Calculated properties

hexagonal magnesium monosulfide [P63mc], (10-10)-oriented surface, 3.4 Å thick layer by HSE06@PBE -> ionisation energy 6.9 eV
rhombohedral TiTaC2 [R-3m], (11-20)-oriented surface, 6.2 Å thick layer by DFT (PBEsol) -> D(E) averaged from about 0.2 eV below to about 0.2 eV above EF 0.599 states/eV per atom
rhombohedral Ga5BiAl2O12 [R3] by DFT (PBEsol) (remark: doubtful: the cell and its end members may not have kept one structure) -> excess enthalpy over a mechanical mixture of R3 Bi3AlO6 and R3 Ga3AlO6 60.92 meV atom⁻¹
orthorhombic ordered Mg0.75Zn0.25O [Pmmm] by DFT-LDA -> formation energy per atom -2.5 eV atom⁻¹
trigonal W2Mo [P-3m1], neutral Mo vacancy, 27-atom simulation cell by r2SCAN+SOC -> D(E) averaged from about 0.4 eV below to about 0.4 eV above EF 0.485 states/eV per atom
cadmium(II) telluride by DFT (PBEsol) -> Hill shear modulus 13.89 GPa, E_VRH 37.48 GPa, elastic stiffness coefficient c11 52.61 GPa, elastic stiffness coefficient c12 35.93 GPa, elastic stiffness coefficient c44 19.55 GPa, polycrystalline Poisson's ratio ν (Hill average) 0.349 [experimental value: shear modulus 14.2 GPa, Young's modulus 36.5 GPa (polycrystal, 298 K, hot-pressed Irtran), C11 53.3 GPa (single crystal, 293 K, ultrasonic), C12 37 GPa (zincblende), C44 19.94 GPa (zincblende, 298 K), Poisson's ratio 0.41 (zincblende)]
monoclinic GeSi2N4 [Pm], neutral Ge vacancy (site 1 of 2), 28-atom simulation cell by DFT (PBEsol) -> total magnetic moment per cell 4 μ_B
cubic potassium hydride [Fm-3m], (110)-oriented surface, 15.9 Å thick layer by LAK (remark: doubtful: it includes the strain energy of another functional's geometry) -> γ_surf 0.4 J/m2
monoclinic Ta5MoC6 [C2/m], (100)-oriented surface, 4.7 Å thick layer by DFT (PBEsol) -> ⟨dNN⟩ 2.154 angstrom, slab thickness d between the centres of the outermost atoms 3.158 angstrom, shortest interatomic distance 2.099 angstrom
tetragonal silver gallium ditelluride [I-42d] by PET-OMat-S (machine-learned potential) -> formation energy per atom -0.3 eV atom⁻¹ [experimental value: formation enthalpy -140.2 kJ/mol]
trigonal In4Te2SeS [P3m1], Sb substituting for Se, 1 of 4 replaced by PBE+D3(BJ) (remark: doubtful) -> total magnetic moment per cell 0.179 μ_B, largest local magnetic moment (spin contribution) 0.027 μ_B
monoclinic TaMoGe2Si2 [C2/m] by SevenNet-l3i5 (machine-learned potential) -> Hill shear modulus 84.30 GPa, E_VRH 221.4 GPa
In2PAs [Pmn21], (100) surface, 6.4 Å film by PET-OMat-S (machine-learned potential) -> γ_surf 0.5 J/m2
ScInO3 [R3c] by DFT (PBEsol) -> volume per atom 12 Å³ per atom
PdAu2Cu5 [P4/mmm], Mg substituting for Au (next to 8 Cu and 4 Pd), 1 in 8 by MACE-MPA-0 (machine-learned potential) -> ΔE_sub -0.7 eV
hexagonal Tl3ClBr2 [P-6m2], neutral Cl vacancy, 24-atom supercell, -2.4% in-plane biaxial strain, (0001)-oriented in the ordered crystal's frame by DFT (PBEsol) (remark: doubtful: the moment doesn't fit the electron count, so bands are partly filled on this k-mesh) -> total magnetic moment per cell 0.778 μ_B, largest local magnetic moment (spin contribution) 0.096 μ_B